Calculated properties

With MACE-MPA-0 (machine-learned potential), we obtain for orthorhombic CdZnSeO (space group No. 24) an arithmetic mean of the Voigt and Reuss shear moduli of 20.84 GPa, a Hill Young's modulus E_H of 57.02 GPa, a VRH Poisson's ratio of 0.368, a longitudinal wave velocity of the polycrystalline aggregate of 4.139 km s⁻¹, a transverse wave speed c_T in a polycrystalline solid of 1.893 km s⁻¹ and a θ_D from the mean sound velocity of 236.1 K.
Calculations on orthorhombic FePt3Pd2 (space group No. 47) with MACE-MPA-0 (machine-learned potential) yield an arithmetic mean of the Voigt and Reuss shear moduli of 70.59 GPa and a Hill Young's modulus E_H of 190.3 GPa.
With MACE-MPA-0+D3(BJ) (machine-learned potential), we obtain for monoclinic InSb3Se2Te4 (space group No. 8) an arithmetic mean of the Voigt and Reuss shear moduli of 13.82 GPa, a Hill Young's modulus E_H of 36.39 GPa, a VRH Poisson's ratio of 0.316, a longitudinal wave velocity of the polycrystalline aggregate of 2.824 km s⁻¹, a transverse wave speed c_T in a polycrystalline solid of 1.465 km s⁻¹ and a θ_D from the mean sound velocity of 157.8 K.
Calculations on hexagonal ordered Ru2Ge0.5Si0.5 (space group No. 174) with PET-OMat-S (machine-learned potential) yield an arithmetic mean of the Voigt and Reuss shear moduli of 70.32 GPa, a Hill Young's modulus E_H of 190.6 GPa, a C11 of 290.4 GPa, a C12 of 208.1 GPa, a C13 of 165.1 GPa and a C33 of 323.1 GPa.
Calculations on Mg3ZnO4 (space group P4/mmm) with LDA yield an arithmetic mean of the Voigt and Reuss shear moduli of 118.9 GPa, a Hill Young's modulus E_H of 291.5 GPa, a total energy with respect to the R-3m structure of -2.30 meV/atom, a transverse wave speed c_T in a polycrystalline solid of 5.081 km s⁻¹ and a θ_D from the mean sound velocity of 801.7 K.
With PET-OMat-S (machine-learned potential), we obtain for rhombohedral ordered In0.5Al0.5Sb0.25As0.75 (space group No. 160) an arithmetic mean of the Voigt and Reuss shear moduli of 25.72 GPa, a Hill Young's modulus E_H of 66.07 GPa, a C11 of 87.02 GPa, a C12 of 32.05 GPa, a C13 of 30.15 GPa and a C33 of 101.6 GPa.
Calculations on VSiC2 (space group P3m1) with PET-MAD-S 1.6 (machine-learned potential) yield an arithmetic mean of the Voigt and Reuss shear moduli of 115.2 GPa, a Hill Young's modulus E_H of 292.9 GPa, a C11 of 385.1 GPa, a C12 of 118.3 GPa, a C13 of 126.4 GPa and a C33 of 408.5 GPa.
Calculations on CdZnSn2O6 (space group R3) with MACE-MPA-0 (machine-learned potential) yield an arithmetic mean of the Voigt and Reuss shear moduli of 35.59 GPa, a Hill Young's modulus E_H of 97.77 GPa, a C11 of 248.1 GPa, a C12 of 124.5 GPa, a C13 of 74.92 GPa and a C33 of 162.1 GPa.
Calculations on trigonal Fe2Mn (space group No. 164) with MEAM (force field) (remark: not the ground state) yield an arithmetic mean of the Voigt and Reuss shear moduli of 41.01 GPa, a Hill Young's modulus E_H of 113.3 GPa, a C11 of 238.7 GPa, a C12 of 129.1 GPa, a C13 of 110.7 GPa and a C33 of 257.7 GPa.
Calculations on cubic NbFeSb (space group No. 216) with PET-OMat-S (machine-learned potential) yield an arithmetic mean of the Voigt and Reuss shear moduli of 88.44 GPa, a Hill Young's modulus E_H of 220.4 GPa, a C11 of 310.0 GPa, a C12 of 62.04 GPa, a C44 of 70.35 GPa and a VRH Poisson's ratio of 0.246.
Calculations on tetragonal LaFePS (space group No. 129) with MACE-MPA-0 (machine-learned potential) yield an arithmetic mean of the Voigt and Reuss shear moduli of 40.18 GPa, a Hill Young's modulus E_H of 107.9 GPa, a C11 of 172.7 GPa, a C12 of 45.28 GPa, a C13 of 109.8 GPa and a C33 of 198.6 GPa.
With SevenNet-0 (machine-learned potential), we obtain for cubic Sr6SnPbO2 (space group No. 225) (keeping the Ca6SnPbO2 lattice) an arithmetic mean of the Voigt and Reuss shear moduli of 43.10 GPa, a Hill Young's modulus E_H of 114.6 GPa, a C11 of 184.8 GPa, a C12 of 75.11 GPa, a C44 of 36.66 GPa and a VRH Poisson's ratio of 0.329.
With PET-OMat-S (machine-learned potential), we obtain for NbSiC2 (space group R3m) an arithmetic mean of the Voigt and Reuss shear moduli of 81.03 GPa, a Hill Young's modulus E_H of 211.9 GPa, a C11 of 326.9 GPa, a C12 of 108.2 GPa, a C13 of 101.1 GPa and a C33 of 383.3 GPa.
Calculations on Hf4TiN5 (space group I4/mmm) with PET-MAD-S 1.6 (machine-learned potential) yield an arithmetic mean of the Voigt and Reuss shear moduli of 131.6 GPa, a Hill Young's modulus E_H of 331.5 GPa, a C11 of 402.6 GPa, a C12 of 206.4 GPa, a C13 of 96.71 GPa and a C33 of 469.2 GPa.
With PBEsol, we obtain for rhombohedral Ru4CSi3 (space group No. 146) an arithmetic mean of the Voigt and Reuss shear moduli of 104.8 GPa, a Hill Young's modulus E_H of 272.6 GPa, a C11 of 390.6 GPa, a C12 of 149.1 GPa, a C13 of 139.8 GPa and a C33 of 411.1 GPa.
With PET-OMat-S (machine-learned potential), we obtain for IrPd3Si4 (space group Pm) an arithmetic mean of the Voigt and Reuss shear moduli of 66.72 GPa and a Hill Young's modulus E_H of 175.6 GPa.